Simulation summary

We ran rev-vdW-DF2 on the reaction MoO2(acac)2* + O* → MoO2(acac)* + CH3C(O)2CHC(CH3)O* on Mo(110) (acac: acetylacetonate) (remark: the saddle has no imaginary mode on a rigid slab) and found that its Mo–O distance in the transition state, breaking bond is 3.25 Å, its d(C–O) at the transition state for the incipient bond is 1.50 Å, its Bader charge on the adsorbate in the transition state (net) is -3.80 e and its ΔZPE‡ (forward) is -0.03 eV.